Crystal	System	Method	Remark	Result
AlN(10-10) passivated with NH2 on Al and H on N, one on each top-layer atom	reaction N-H* + AlBr3 → N-AlBr2* + HBr (first ligand exchange), A = 0.93 nm² per surface cell	ωB97M-V//r2SCAN+rVV10	not checked against measurements	adsorption energy before reaction (negative if bound) -2.44 eV; reaction energy (from the separated reactants to the separated products) -1.14 eV; reaction energy (from the separated reactants to the separated products, at the best site found) -1.63 eV; reaction energy (from the separated reactants to the adsorbed products, before desorption) -2.49 eV; desorption energy of the gaseous product 1.36 eV
hydroxylated α-cristobalite SiO2(101) with 4.9 single silanols per nm²	reaction O-SiH3* + N2O → O-SiH2(OH)* + N2 (oxidant's insertion; following O-H* + SiH3(NiPr2) → O-SiH3* + HNiPr2; the grafted Si is bonded to one O of the surface), A = 1.63 nm² per surface cell	RPBE//r2SCAN+rVV10	not checked against measurements	adsorption energy before reaction (negative if bound) 0.06 eV; reaction energy (from the separated reactants to the separated products) -3.65 eV; reaction energy (from the separated reactants to the separated products, at the best site found) -3.80 eV; reaction energy (from the separated reactants to the adsorbed products, before desorption) -3.54 eV; desorption energy of the gaseous product -0.11 eV
H-covered Si(001)-(2×1) with rebonded SB step edges, apart from the reacting sites	reaction PH2C(CH3)3(g) → PHC(CH3)3* + H* (dissociative adsorption) at two neighbouring rebonded atoms at a step's foot (bare Si and bare Si), A = 4.73 nm² per surface cell	RPBE//r2SCAN+rVV10	not checked against measurements	adsorption energy before reaction (negative if bound) -0.75 eV; reaction energy (from the separated reactants to the product) -1.85 eV
clean Si(001)-2×1	reaction SiH4(g) → SiH3* + H* (dissociative adsorption; SiH3 goes to the Ge atom and H to the Si atom) at the two atoms of one dimer (bare Si and bare Ge), 2.36 nm² cell	r2SCAN+rVV10	not checked against measurements	adsorption energy before reaction (negative if bound) -0.49 eV; reaction energy (from the separated reactants to the product) -1.96 eV
slab of Ge(111) whose top-layer atoms are each capped with one H	etch step (*Ge)GeF3 + HF(g) → *GeH + GeF4(g) (HF breaking the last Ge-Ge back bond; once the site has reacted with 2 HF), simulation cell of 1.25 nm²	r2SCAN+rVV10	not checked against measurements	adsorption energy before reaction (negative if bound) -0.41 eV; reaction energy (from the separated reactants to the separated products, at the best site found) 0.21 eV
β-ZrF4 (100) surface	ligand transfer F* + SiCl2(CH3)2 → Cl* + SiFCl(CH3)2, which hands Cl to a top Zr atom (originally bonded to 6 F), surface area of 1.54 nm² per cell	rev-vdW-DF2//r2SCAN+rVV10	not checked against measurements	adsorption energy before reaction (negative if bound) -0.67 eV; reaction energy (from the separated reactants to the separated products) -0.15 eV; reaction energy (from the separated reactants to the adsorbed products, before desorption) -0.61 eV; desorption energy of the gaseous product 0.46 eV
hydroxylated monoclinic HfO2(-111), with 2.3 terminal OH and 2.3 bridging OH per nm²	reaction O-H* + Hf(NMe2)4 → O-Hf(NMe2)3* + HNMe2 (first ligand exchange), 1.31 nm² cell	r2SCAN+rVV10	not checked against measurements	adsorption energy before reaction (negative if bound) -3.12 eV; reaction energy (from the separated reactants to the separated products) -3.52 eV; reaction energy (from the separated reactants to the adsorbed products, before desorption) -3.41 eV
beta-Si3N4 (0001) surface, 6.0 NH2/nm² + 6.0 NH/nm²	reaction Ru(dmbd)(CO)3 → Ru(dmbd)(CO)2* + CO (neutral ligand's displacement; dmbd = 2,3-dimethylbutadiene), A = 1.50 nm² per surface cell	r2SCAN+rVV10	not checked against measurements	adsorption energy before reaction (negative if bound) -0.59 eV; reaction energy (from the separated reactants to the separated products) 0.44 eV; reaction energy (from the separated reactants to the adsorbed products, before desorption) 0.26 eV; desorption energy of the gaseous product 0.18 eV